formula, system, method, isotropic part of the nitrogen-14 hyperfine tensor [MHz], dipolar hyperfine coupling T of ¹⁴N (A∥ = A_iso + 2T) [MHz], e²Qq/h (¹⁴N) [MHz], quadrupolar asymmetry parameter ηQ, Voronoi spin population of the atom [electrons], Ns↑ − Ns↓ in the atom's PAW sphere [electrons]
β-silicon nitride, "nitrogen vacancy defect (Vac_N), charge -2, spin 1/2, on the N site with 3 Si at a mean 1.74 Å, about Cs symmetry, nucleus: N with 3 Si at 1.70 to 1.83 Å, 1.83 Å from the atom with the most spin", HSE, 43.7, 2.30, -2.41, 0.38, 0.062, 0.014